DFT results

RbK2OsO4 [I-4m2, tetragonal] by HSE => magnetic moment 0.12 μ_B/atom